DFT results

Calculations on P_N (next to 3 Nb and 3 V) in Nb3V2N5 (No. 187) (1 out of 20) with PBEsol yield an energy of substitution of 2.8 eV. With SevenNet-0 (machine-learned potential), we obtain for Zn substituting for Na (site 1 of 2) in Na2SrSnCl6 (R3) (1 in 8) an energy of substitution of 2.1 eV. With HSE06, we obtain for Te_S (site 3 of 3) in RbTlS5 (No. 8) (1 out of 20) an energy of substitution of 0.1 eV. With PET-MAD-S 1.6 (machine-learned potential), we obtain for Ag substituting for Pd (site 1 of 3) in La2Pd4As3P (P-4m2) (1 in 16) an energy of substitution of 1.0 eV. Calculations on Mn_V (next to 8 V) in V7Ru (No. 229) (1 out of 28) with MACE-MPA-0 (machine-learned potential) yield an energy of substitution of -0.3 eV. With OFR2, we obtain for Zn substituting for Ni in Ni3Si (Pm-3m) (1 in 24) (remark: doubtful: it includes the strain energy of another functional's geometry) an energy of substitution of 0.5 eV. Calculations on Cl substituting for S in Ti5S4 (I4/m) (1 in 12) with LDA (remark: doubtful: it includes the strain energy of another functional's geometry) yield an energy of substitution of 1.1 eV. With LDA, we obtain for Pb_In in Mg2RuIn (No. 194) (1 out of 8) (remark: doubtful: it includes the strain energy of another functional's geometry) an energy of substitution of 0.4 eV.